DFT results

crystal & case & method & remark & result \\
\hline
Hf–N bond cleavage in HfF$_3$-NH$_2$ (a cluster model of an oxidized hafnium nitride surface) by HF$_2$⁻ in aqueous solution & 3 extra explicit H2O, [etchant] = 1 M, incoming ligand coordinates to the metal first & PBE0-D3(BJ)/SMD//B3LYP-D4 & this method missed its lab check; the change with temperature is unreliable; the metal has fewer neighbors than in many solids, so may react far more easily than its film; the metal may hold too few waters; ωB97M-V's barriers on metals are below measured ones & decadic logarithm of the Eyring–Polanyi rate per bond in s⁻¹ at 80 °C with etchant at 1 mol dm⁻³ 5.2 \\
single-layer MoS$_2$ loaded with 8.6 nm⁻² of added H & recoil ejection of H2S from the surface, T = 0 K, supercell area 1.40 nm², one trajectory following a 0.1942 eV outward normal recoil of the whole H$_2$S species, with its S atom 0.66 Å deeper than the topmost atom and 1 S–Mo bond to the surface & r²SCAN molecular dynamics & - & maximum atomic displacement in the slab as the H$_2$S clears the surface 1.49 Å \\